Simulation summary

crystal, case, theory, "signed height from the midplane of the layer, positive above [Å]", atoms-in-molecules (AIM) charge on Pt [e], shortest Pt-Ti distance [Å], shortest Pt-S distance [Å], deformation energy of the sheet [eV]
one Pt atom on a substrate-free 1T-TiS2 single layer with an isolated S vacancy in the upper atomic plane of S, transition-state structure for through-plane migration across the sheet, r²SCAN+rVV10, 0.16, -0.50, 2.41, 2.46, 0.87